PBE gives cubic CoVSi in F-43m a conduction-band effective mass of 0.36 m0.